Simulation summary

- GeSi15 in No. 156, P_Si defect (site 1 of 15), on 1 of 45 sublattice sites: PET-OMat-S (machine-learned potential) substitution energy 0.15 eV
- In in No. 194, (0001) surface, slab thickness = 19.4 Å: revPBE density of states within about 0.2 eV of the Fermi level 0.527 states/eV per atom
- Sn2SbGaTe5 in No. 156: rev-vdW-DF2 calculated band gap 0.00 eV
- Na2ZnGeO4 in No. 20: DFT (PBEsol) lattice constant a 7.661 Å, lattice constant b 7.703 Å, lattice constant c 7.325 Å, density 3.810 g/cm³, mean distance to the nearest neighbour 1.916 Å, shortest distance between two atoms 1.763 Å
- KMgBi in No. 129, (100) surface, slab thickness = 9.7 Å: BLYP ionization potential 2.78 eV
- Rh5PtB6 in No. 155, v_Rh⁰ defect (site 2 of 2), 24 atoms per supercell: DFT (PBE) density of states within about 0.4 eV of the Fermi level 0.291 states/eV per atom
- L12 Pt3Zn in No. 221: DFT (PBEsol) density of states within about 0.4 eV of the Fermi level 0.753 states/eV per atom
- CoNi in No. 123: LDA (VWN) net magnetic moment 1.09 μB per atom [experimental value: Co0.5Ni0.5 (alloy, fcc, Fm-3m): saturation moment per atom = 1.173 μB (298 K)]